Calculated properties

polar orthorhombic (Pca21) HfO2 with uncompensated vacancies on 3.12% of the O sites ((001) film at -2% biaxial strain, Hf32O62 cell, single domain, axis 1 the long one and 3 along the polarization as counted from fluorite) was studied in DFT-LDA (remark: not checked against measurements), where its piezoelectric tensor element e33 equals -1.25 C m⁻², its piezoelectric tensor element e31 equals -0.74 C m⁻², its piezoelectric tensor element e32 equals -1.44 C m⁻², its piezoelectric tensor element e15 equals 0.03 C m⁻² and its piezoelectric tensor element e24 equals 0.87 C m⁻².
(Ca, Hf)-codoped w-GaN with Ca on 25% and Hf on 25% of cation sites (stress-free, one quasi-random Ga24Ca12Hf12N48 cell, single domain) was studied in DFT-LDA (remark: not checked against measurements), where its piezoelectric tensor element e33 equals 2.10 C m⁻², its piezoelectric tensor element e31 equals -0.58 C m⁻², its piezoelectric tensor element e15 equals -0.28 C m⁻² and its e31,f piezoelectric coefficient of a substrate-clamped film equals -2.16 C m⁻².